CsNa2NbO4 in I-42m by r²SCAN (remark: doubtful) -> hole conductivity effective mass (directional harmonic mean) 2.507 m₀